{"formula": "ZnCd2S2Se", "sg": "I-4m2, #119", "case": "biaxially strained by -0.5% in the (001) plane", "xc": "PBE0@PBE", "calculated min. direct gap [eV]": 2.713}